First-principles data

Formula & Symmetry & System & Functional & Remark & Highest Γ-point phonon frequency [cm-1] \\
\hline
Si2N2O & Cmc21 & +2% biaxial strain in the (100) plane & PBEsol & without LO-TO splitting & 1068 \\